## acid dissociation [TiO(C3H2O4)(H2O)3] ⇌ [Ti(C3H2O4)(OH)3(H2O)]⁻ + H⁺ in water, ligand, in any protonation state: malonate
PBE0-D3(BJ)/SMD//B3LYP-D4 with no outer waters and a literature proton hydration energy results
remark: the same calculation in ωB97M-V/SMD missed its lab check; the method's mean absolute error on like measurements is 4.1 log units
negative base-10 logarithm of the acid dissociation constant at 25 °C: 2.1